Simulation summary

With r2SCAN molecular dynamics, we obtain for the recoil ejection of F from the surface of reconstructed amorphous InGaZnO4 with OH, plus 0.9 HF per nm² (5.699 eV F recoil perpendicular to and away from the surface, site 0.22 Å below the outermost atom, 1 F–Ga surface bond, cell area 1.16 nm², 0 K, one run) (remark: the fragment may still share charge with the slab where its flight was stopped; a learned potential made the glass) a highest force resisting the escape of F from the surface of 2.37 eV/Å, a height of the F atom above its initial position when the force peaks of 0.63 Å, an exit angle relative to the surface normal as the fluorine breaks free of 7 deg, a parallel kinetic energy E_∥ of F on clearing the surface of 0.02 eV, a slab kinetic energy at the moment of F escape of 0.35 eV and a maximum substrate atom displacement at the moment of F escape of 0.80 Å.